Crystal	Functional	Remark	Ir–P distance in the transition state, breaking bond [Å]	Rigid-slab imaginary frequency at the first-order saddle point, given as a positive number [cm⁻¹]	net Bader charge on the adsorbate in the activated complex [e]	ZPE correction to the forward barrier [eV]
Ir(PF3)4* → Ir(PF3)3* + PF3* on Al/Ir-terminated IrAl(110)	rev-vdW-DF2	the saddle is mainly another motion than the bond's breaking	2.47	30	-0.84	0.00